formula & system & functional & largest persistent d-electron local moment in the paramagnet [Bohr magnetons] & largest instantaneous d-shell magnetic moment [Bohr magnetons] \\
\hline
hexagonal perovskite Ta4Ba5O15 & Cu incorporated on the Ta sublattice (3-fold site), site fraction 1/4 & PBEsol+DMFT & 0.000 & 0.908 \\